Computed values

Zr2Hf2SeS4Te3 (space group Pm, No. 6) by optPBE-vdW (remark: doubtful: the cell and its end members may not have kept one structure) => formation energy referenced to the Pm phases of Hf2Zr2S5Te3 and Hf2Zr2Se5Te3 -0.038 meV/atom
Hf2Zr2Se4STe3 (space group Pm) by optPBE-vdW (remark: doubtful: the cell and its end members may not have kept one structure) => formation energy referenced to the Pm phases of Hf2Zr2S5Te3 and Hf2Zr2Se5Te3 0.844 meV/atom